DFT results

| crystal | case | theory | remark | ΔG at 25 °C [kJ/mol] |
|---|---|---|---|---|
| the aqueous reaction H2O2 + Ga(OH)2(PH2)(H2O) → H2O + Ga(OH)2(OPH2)(H2O) | undissociated molecules at 1 mol/L in pure water, no explicit solvent | ωB97M-V/C-PCM//B3LYP-D4 | checked against only a few measurements | -336.1 |